Computed values

When SiF2/TiN(100), clean surface (non-dissociative adsorption, θ = 0.86 nm⁻²) is calculated with rev-vdW-DF2, the shortest bond from adsorbate Si to surface N is 1.83 Å.